DFT results

SiH3 adsorbate on a fluorinated α-Al2O3(0001) slab, 15.3 bridging F atoms/nm², associative (non-dissociative) adsorption at 0.73 nm⁻²
functional: r²SCAN+rVV10
smallest interatomic distance between non-bonded adsorbate Si and surface F atoms: 3.58 Å
largest Δd(Si-H) on adsorption: 0.001 Å

adsorbed SiH4 on α-quartz SiO2(0001) carrying 9.7 F per square nanometre, associative (non-dissociative) adsorption at 0.70 nm⁻²
functional: r²SCAN+rVV10
smallest interatomic distance between non-bonded adsorbate Si and surface F atoms: 3.29 Å
largest Δd(Si-H) on adsorption: 0.002 Å